Crystal & Space group & Case & Theory & Remark & Formation energy [eV per atom] \\
\hline
Pd$_5$BiSe$_2$ & I4/mmm, No. 139 & isolated sheet, 1 layer & DFT-LDA & doubtful: it includes the strain energy of another functional's geometry & -0.12 \\
PdNi$_5$Te$_3$Se$_5$ & Cm, No. 8 & - & MACE-MPA-0 (machine-learned potential) & - & -0.29 \\
La4Cu8Ge2Sb5P & I-42m & - & r2SCAN meta-GGA & - & -0.63 \\
NiCuTe & F$\bar{4}$3m, No. 216 & - & MACE-MPA-0 (machine-learned potential) & - & -0.08 \\
MgCd2Sn2Se5 & R3m & - & r2SCAN meta-GGA & doubtful: it includes the strain energy of another functional's geometry & -0.69 \\
YAgS$_2$ & P2$_1$2$_1$2$_1$, No. 19 & - & r2SCAN+D3(BJ)-ATM & - & -1.64 \\
SrLaGe$_4$ & I$\bar{4}$m2, No. 119 & - & BEEF-vdW & doubtful: it includes the strain energy of another functional's geometry & -0.53 \\
LaB$_7$C & P$\bar{6}$m2, No. 187 & - & r2SCAN meta-GGA & - & 0.34 \\